Simulation summary

[r²SCAN] amorphous InGaZnO4 of low density (4.75 g/cm³), O atom (bonded to 2 In, 1 Ga and 1 Zn; 3.48 Å from the defect) at interstitial H (charge -1; as H on metal; nearest metals In at 1.9 Å, In at 1.9 Å, Ga at 3.2 Å, Ga at 3.2 Å and Zn at 3.3 Å) (remark: not checked against measurements; a learned potential made the glass; usually not the lowest form at this charge; includes a lasting rearrangement of the glass; without the cell's charged background, about 0.2 eV higher per unit of positive charge; with the core hole its sign may differ): initial-state chemical shift of the O 1s binding energy from its mean in the defect-free film = 0.43 eV, change in the atom's initial-state O 1s binding energy on introducing the defect = 0.05 eV